Calculated properties

Q: What does DFT (r2SCAN) give for In substituting for Ge (site 1 of 3) in La2Cu3GaGe4 [P-4m2] (1 in 16)?
A: The substitution energy is 0.29 eV.

Q: What does DFT (PBEsol) give for Co-site Cu in Fe₇Co₂PtNi₄ [P2/m, monoclinic] (1 in 4)?
A: The substitution energy is 0.02 eV.

Task: estimate the DFT (LDA) result for Po-site Bi in FrLiZnPo₂ [I-4m2, tetragonal] (1 in 10) (remark: doubtful: it includes the strain energy of another functional's geometry).
Answer: substitution energy 1.52 eV

Q: What does DFT (PBEsol) give for Co-site Fe in Heusler HfCo₂Sn (1 in 16)?
A: The substitution energy is 0.23 eV.

Task: estimate the PET-OMat-S (machine-learned potential) result for Sb-site Pb in LaAuSb [P6₃/mmc, hexagonal] (1 in 12).
Answer: substitution energy 0.84 eV

Task: estimate the MS-PBEl result for Sb-site Cd (site 3 of 3) in δ-Sb₂Te (1 in 24) (remark: doubtful: it includes the strain energy of another functional's geometry).
Answer: substitution energy 0.58 eV

Q: What does AM05 give for Mn substituting for Pt in Pt2Si [I4/mmm] (1 in 16) (remark: doubtful: it includes the strain energy of another functional's geometry)?
A: The substitution energy is 0.89 eV.

Q: What does DFT (r2SCAN) give for Li substituting for Cu in Pt7Cu2 [P-31m] (1 in 6)?
A: The substitution energy is -1.20 eV.

Q: What does DFT (r2SCAN) give for N-site F (site 1 of 2) in γ-Nb₄N₃ [I4/mmm, tetragonal] (1 in 15)?
A: The substitution energy is 0.60 eV.

Q: What does DFT (PBEsol) give for Zn-site Cu in ordered Rb₂Cd₀.₅Zn₀.₅Sn [C2/m, monoclinic] (1 in 4)?
A: The substitution energy is 0.90 eV.

Task: estimate the SCAN+rVV10 result for Si-site Au in modified spinel Zn₂SiO₄ (1 in 4) (remark: doubtful: it includes the strain energy of another functional's geometry).
Answer: substitution energy 11.17 eV

Task: estimate the hybrid DFT (HSE06) result for K substituting for Sr in Sr2Pd4In3Ga [P-4m2] (1 in 8) (remark: doubtful: it includes the strain energy of another functional's geometry).
Answer: substitution energy 1.56 eV

Q: What does DFT (PBEsol) give for Al-site Ni (3-fold site) in RhAl₃ [P6₃/mmc, hexagonal] (1 in 24) (remark: doubtful)?
A: The substitution energy is 0.07 eV.

Q: What does DFT (PBEsol) give for Sr-site Ti in tetragonal perovskite SrHfO₃ (1 in 8)?
A: The substitution energy is 4.35 eV.

Q: What does DFT (LDA) give for Se substituting for O (next to 3 Cd and 1 Zn) in CdZnO2 [R3m] (1 in 16) (remark: doubtful: it includes the strain energy of another functional's geometry)?
A: The substitution energy is 2.97 eV.

Task: estimate the DFT (PBEsol) result for P-site Sb (next to 2 Hf and 4 Zr) in ordered Hf₀.₂₅Zr₀.₇₅P [Pm-3m, cubic] (1 in 16).
Answer: substitution energy 2.12 eV

Task: estimate the SevenNet-l3i5+D3(BJ) (machine-learned potential) result for O-site Se (2-fold site) in CuSO₃ [C2/m, monoclinic] (1 in 18).
Answer: substitution energy 1.92 eV

Q: What does hybrid DFT (HSE06) give for Zn-site In (site 4 of 7) in ordered Cd₀.₁₂₅Zn₀.₈₇₅S [Pm, monoclinic] (1 in 14) (remark: doubtful: it includes the strain energy of another functional's geometry)?
A: The substitution energy is 2.16 eV.

Q: What does DFT (r2SCAN) give for Cu substituting for Ta in α-Ta2C [P-3m1] (1 in 18)?
A: The substitution energy is 3.31 eV.

Task: estimate the hybrid DFT (HSE06) result for Ru-site Fe in Na₄RuH₆ [R-3c, rhombohedral] (1 in 4).
Answer: substitution energy 1.79 eV

Task: estimate the r²SCAN+rVV10 result for Ca-site Ba (20-fold site) in Ca₃PtNi₈ [R-3m, rhombohedral] (1 in 9) (remark: doubtful: it includes the strain energy of another functional's geometry).
Answer: substitution energy 1.24 eV

Q: What does MS0 give for Hf substituting for Mo in 2H-MoSe2 [P63/mmc] (1 in 8) (remark: doubtful: it includes the strain energy of another functional's geometry)?
A: The substitution energy is -0.45 eV.

Q: What does BEEF-vdW give for Te-site As (site 2 of 2) in Ag₂ZnSnSTe₃ [Cm, monoclinic] (1 in 12) (remark: doubtful: it includes the strain energy of another functional's geometry)?
A: The substitution energy is 0.73 eV.

Q: What does PET-OMat-S (machine-learned potential) give for Zn-site Al (site 3 of 4) in ordered ZnS₀.₅Se₀.₅ [Pmc2₁, orthorhombic] (1 in 16)?
A: The substitution energy is 0.25 eV.